rev-vdW-DF2 run on H(ads) on Rh(111) precovered with C5H5 at 1.3 groups/nm², surface cell area 1.57 nm² (remark: this method missed its lab check on clean surfaces; the clean surface's cell may differ in width) finished: adsorption energy penalty vs. the clean surface (positive = weaker binding) = 0.00 eV
optB88-vdW//rev-vdW-DF2 run on Mo((CH3)3CN)2(N(CH3)2)2 adsorbed on Mo(110) precovered with 9.1 NH per nm², surface cell area 1.75 nm² (remark: the same calculation in rev-vdW-DF2 missed its lab check on clean surfaces; it may split as it lands; it binds differently on the clean surface) finished: adsorption energy penalty vs. the clean surface (positive = weaker binding) = 3.32 eV